- monoclinic Ti2V2Si3Sn [Pm, No. 6]: PET-OMat-S (machine-learned potential) (remark: without LO-TO splitting) highest optical phonon frequency at Γ 460 cm^-1
- common salt: DFT (r2SCAN) mass density 2.227 g/cm³, mean nearest-neighbour distance 2.793 angstrom, a 5.586 angstrom, avg. NN distance at the Na site (6 neighbors) 2.793 angstrom; vs lab value: density = 2.163 g/cm³ (halite, at STP), a = 5.64 Å (cubic)
- Nb6AlSb [Pm-3]: DFT-PBEsol density of states N(E) averaged over approximately E_F ± 0.2 eV 1.329 states/eV per atom
- orthorhombic Ta2Mo3Co3 [Amm2, No. 38], external pressure of 5 GPa: DFT-PBE volume per atom 14 Å^3/atom
- orthorhombic InGaAsSb [Pmm2, No. 25], (100)-plane biaxial strain: +0.8%: DFT-PBEsol E_strained − E_unstrained 1.185 meV atom⁻¹, direction-averaged in-plane stress σ_ip (positive for tension) 0.874 GPa
- rhombohedral La2AlGaO6 [R-3, No. 148], external pressure of 10 GPa: DFT-PBE average electron effective mass 1.41 m₀
- trigonal ScGeBi3Te7 [P3m1, No. 156]: rev-vdW-DF2 (remark: doubtful) average electron effective mass 0.24 m₀
- In3As2Sb [P3m1]: PET-OMAD-S (machine-learned potential) c44 18.79 GPa, Poisson's ratio from the Hill-averaged bulk and shear moduli 0.301, theoretical Vickers hardness (H_v, empirical model) 3.283 GPa, longitudinal wave speed c_L in a polycrystal 3.683 km/s, polycrystalline shear wave velocity 1.966 km/s, Debye temperature derived from elastic moduli 209.7 K
- In3GaP4 [P3m1], -1% uniaxial strain along [1-100]: GFN1-xTB (tight binding) volume per atom 25 Å^3/atom
- trigonal Ta2W4CN5 [P3m1, No. 156]: DFT-PBE density of states N(E) averaged over approximately E_F ± 0.4 eV 0.366 states/eV per atom
- GaAl2BP4 [Pm], -1% biaxial strain in the (001) plane: MACE-MPA-0 (machine-learned potential) volume per atom 18 Å^3/atom
- tetragonal zirconium orthogermanate [P-4m2, No. 115], external pressure of 12 GPa: DFT-PBE calculated E_gap 1.3 eV
- monoclinic Ga3AlAs2Bi2 [Pm, No. 6], (001)-plane biaxial strain: +2%: PET-MAD-S 1.6 (machine-learned potential) volume per atom 28 Å^3/atom
- tetragonal CoZrP2 [P4/nmm, No. 129], under uniaxial strain of +2% in the [001] direction: DFT-PBE mean transverse normal strain -0.516 %
- monoclinic Co2PtNiSi4 [Pm, No. 6]: SevenNet-0 (machine-learned potential) softest optical mode frequency at q = 0 (negative if unstable) 97.18 cm^-1
- L12 AlFe3 [Pm-3m, No. 221]: EAM (force field) softest optical mode frequency at q = 0 (negative if unstable) 153.0 cm^-1